Simulation summary

DFT (r2SCAN) gives a (112) slab of Co6GeSi (space group #123) an E_surf of 1.87 J m-2.

DFT (r2SCAN) gives a (111) slab of PbIn5 (space group #65) (remark: perhaps lowered by a distortion) an E_surf of 0.35 J m-2.

DFT (r2SCAN) gives a (111) slab of CuNiSc4Si6 (space group #42) (no spin) an E_surf of 1.23 J m-2.

r2SCAN+rVV10 predicts that a (230) slab of In2BeGeN4 (space group #31) has an E_surf of 1.74 J m-2.

DFT (r2SCAN) predicts that a (10-17) slab of Sc2CO (space group #166) has an E_surf of 1.58 J m-2.

DFT (r2SCAN) predicts that the (110) surface of Ce2Nd2O7 (space group Fd-3m) has an E_surf of 0.94 J m-2.

DFT (r2SCAN) predicts that the (101) surface of HfGeTe3 (space group Pnma) has an E_surf of 0.07 J m-2.

r2SCAN+rVV10 predicts that a (331) slab of CuRh2Ti (space group #225) has an E_surf of 2.61 J m-2.

DFT (r2SCAN) gives a (101) slab of Ti4N3 (space group #12) an E_surf of 1.82 J m-2.

DFT (r2SCAN) gives a (111) slab of MgPrGe (space group #129) an E_surf of 0.85 J m-2.

DFT (r2SCAN) gives the (100) surface of Fe3Ni4Ga (space group I4/mmm) an E_surf of 2.32 J m-2.

DFT (r2SCAN) gives a (011) slab of Co2MoTa3 (space group #42) (no spin) an E_surf of 3.13 J m-2.

DFT (r2SCAN) predicts that a (110) slab of MoBi14O24 (space group #1) has an E_surf of 0.25 J m-2.

DFT (r2SCAN) predicts that a (023) slab of Ru2SrBa3O9 (space group #15) (remark: may be polar) has an E_surf of 1.07 J m-2.

DFT (r2SCAN) predicts that a (001) slab of Zn2V (space group #139) has an E_surf of 1.33 J m-2.

DFT (r2SCAN) predicts that a (110) slab of NiBaO2 (space group #63) (no spin) has an E_surf of 0.75 J m-2.

DFT (r2SCAN) gives the (010) surface of Gd15Cu16SbO48 (space group Cm) an E_surf of 1.53 J m-2.

DFT (r2SCAN) predicts that a (11-20) slab of MgAgF3 (space group #167) has an E_surf of 0.72 J m-2.

DFT (r2SCAN) gives a (100) slab of RuTaB (space group #51) an E_surf of 3.12 J m-2.

r2SCAN+rVV10 predicts that a (111) slab of AlCuEr2 (space group #123) has an E_surf of 1.57 J m-2.

DFT (r2SCAN) gives a (011) slab of calcium metaniobate (space group #14) an E_surf of 0.96 J m-2.

DFT (r2SCAN) gives a (100) slab of Zn5SeS4 (space group #119) an E_surf of 0.51 J m-2.

DFT (r2SCAN) predicts that a (105) slab of Ir3MoTi4 (space group #139) has an E_surf of 2.74 J m-2.

r2SCAN+rVV10 predicts that a (102) slab of HgAg2GeSe4 (space group #121) has an E_surf of 0.41 J m-2.

DFT (r2SCAN) gives a (331) slab of SnInCo2 (space group #225) an E_surf of 1.02 J m-2.

DFT (r2SCAN) gives a (010) slab of molybdenum borocarbide (space group #63) an E_surf of 2.01 J m-2.

DFT (r2SCAN) predicts that a (20-21) slab of SnSc18Y8N27 (space group #164) has an E_surf of 1.53 J m-2.

DFT (r2SCAN) gives a (31-1) slab of Cr2Hf2C3 (space group #12) (no spin) an E_surf of 1.95 J m-2.

r2SCAN+rVV10 predicts that the (105) surface of HfTi2N2 (space group Immm) has an E_surf of 2.48 J m-2.

r2SCAN+D4 predicts that a (061) slab of AlYC (space group #63) has an E_surf of 1.50 J m-2.

DFT (r2SCAN) gives a (100) slab of Cu10MgY (space group #47) an E_surf of 1.49 J m-2.

DFT (r2SCAN) gives the (010) surface of Mo2CoB2 (space group Immm) (no spin) an E_surf of 3.42 J m-2.